Computed values

The reaction HfCl4 → HfCl3* + Cl* at a full inhibitor layer of acetylacetone (enol) (bound by Hacac → C5H7O2* + ½ H2; 3.4 per nm²), less one molecule per cell, on TiN(100) (clean surface) (A = 1.78 nm², P = 10 Pa) was studied in transition-state theory on rev-vdW-DF2//r2SCAN+rVV10 (remark: not checked against measurements; from a constrained structure, not a true saddle; the rate leaves out the wait in a deeper state, so may be far too fast; the top may be a constrained point on the way into the layer; with estimated vibrations), where its log10 of the reverse rate constant in s⁻¹ at 250 °C equals -3.9 and its decadic logarithm of the reaction probability per incident molecule at 250 °C equals -0.1.
Within transition-state theory on r2SCAN+rVV10, the reaction C5H15N2Si* → CH3* + C4H12N2Si* at a full inhibitor layer of tris(dimethylamino)(methyl)silane (bound by SiMe(NMe2)3 → SiC5H15N2* + C2H6N*; 1.3 per nm²) on clean (110) surface of tungsten (1.48 nm² periodic slab model) (remark: this method missed its lab check on layers' densities and losses; a higher saddle may lie on the way; the products may lie far above their lowest places; with estimated vibrations) is found to have a log10 of the reverse rate constant in s⁻¹ at 250 °C of 12.4.